DFT results

1. bare Ru(0001) versus methylated amorphous SiO$_2$ (a model of SiOCH), with 2.8 Si-CH$_3$ and 1.4 OH per nm², initial uptake of tricarbonyl(trimethylenemethane)ruthenium after the inhibitor aniline (100 Pa; a layer with a one-molecule gap in each cell wherever it stays), partial pressure of the precursor: 10 Pa: transition-state theory on rev-vdW-DF2//r2SCAN+rVV10 (no better than guessing on published processes) (remark: this method missed its lab check on sticking probabilities; first steps on ideal surfaces, not a film's selectivity; one patch of a glass that a learned potential made; the limits are for a further step that takes 1 s or no time; the slab may have a lower form; this approach missed its lab check on selectivity; uptake on Ru(0001) may be too high; uptake on SiOCH is rough) lower bound on log10(r$_{uptake}$ on Ru(0001) / r$_{uptake}$ on SiOCH) at 250 °C 9.9, lower bound on log10(r$_{uptake}$ on Ru(0001) / r$_{uptake}$ on SiOCH) at 350 °C 9.0, upper limit of the common logarithm of the uptake rate on Ru(0001) divided by that on SiOCH, 250 °C 12.3, upper limit of the common logarithm of the uptake rate on Ru(0001) divided by that on SiOCH, 350 °C 13.1